Computed values

BaPtZn in P-6m2 | r2SCAN | lattice constant a: 4.420 Å | lattice constant c: 4.627 Å | density: 8.438 g/cm³ | mean distance to the nearest neighbour: 2.849 Å
LiCdSb in F-43m | r2SCAN | lattice constant a: 6.683 Å | density: 5.366 g/cm³ | mean distance to the nearest neighbour: 2.894 Å
YZrN2 in C2/m | r2SCAN | lattice constant a: 5.760 Å | lattice constant b: 3.325 Å | lattice constant c: 5.819 Å | density: 6.571 g/cm³ | mean distance to the nearest neighbour: 2.332 Å | mean distance from Zr to its 6 nearest neighbours: 2.301 Å
SrSi2 in P-3m1 | r2SCAN | lattice constant a: 3.974 Å | lattice constant c: 5.152 Å | density: 3.389 g/cm³ | mean distance to the nearest neighbour: 2.672 Å | mean distance from Sr to its 6 nearest neighbours: 3.168 Å; vs lab value: SrSi2 (phase not stated): density 3.35 g/cm³ (cubic)